* amorphous In-Ga-Zn oxide (In:Ga:Zn = 1:2:1), Zn atom (bonded to 4 O; 3.95 Å from the defect) at interstitial H (charge -1; as H on metal; nearest metals In at 1.7 Å, Ga at 1.8 Å, Ga at 2.5 Å, Zn at 3.1 Å and Ga at 3.4 Å): r²SCAN (remark: not checked against measurements; a learned potential made the glass; usually not the lowest form at this charge; includes a lasting rearrangement of the glass; without the cell's charged background, about 0.2 eV higher per unit of positive charge; with the core hole its sign may differ) initial-state Zn 1s core-level binding energy shift relative to the Zn average in the defect-free film -0.30 eV, initial-state Zn 1s core-level binding energy shift relative to the same atom in the defect-free structure -0.39 eV
* reaction Al(CH$_{3}$CH(CH$_{2}$)CH$_{3}$)3* + CuI* → Al(CH$_{3}$CH(CH$_{2}$)CH$_{3}$)3I* + Cu* on Al/Cu-terminated θ-CuAl$_{2}$(101): optB88-vdW//rev-vdW-DF2 (remark: this method puts whole depositions too far uphill) ΔE$_{rxn}$ (species adsorbed separately) 0.12 eV
* amorphous gallium zinc oxide with an atomic Ga:Zn ratio of 2:1, O atom (bonded to 2 Ga and 2 Zn; 2.91 Å from the defect) (the lower in coupling of 2 such) at an O vacancy holding one H (charge +1; as H on metal; the missing O was bonded to 3 Ga; nearest metals Ga at 1.6 Å, Ga at 2.7 Å, Ga at 3.2 Å, Ga at 3.4 Å and Zn at 3.4 Å): r²SCAN (remark: such values missed their lab check; a learned potential made the glass) ¹⁷O NMR quadrupolar coupling parameter C_Q -3.96 MHz, electric field gradient asymmetry parameter 0.86
* Ga$_{3}$AlP$_{4}$ [P-43m], selenium at the phosphorus position ($\mathrm{Se_{P}}$), atomically ordered alloy: r2SCAN with HSE06 band edges + a hydrogenic model with r2SCAN's band mass (remark: this method missed its lab check) donor level (1+/0) above E$_{v}$ 2.25 eV, donor level (1+/0) below E$_{c}$ 0.04 eV